CoTi [Pm-3m] by GGA-PBEsol (remark: doubtful) → density of states within about 0.2 eV of the Fermi energy 1.046 states/eV per atom, spin polarisation near the Fermi level 17.06 %, max. atomic spin moment ms 0.757 μ_B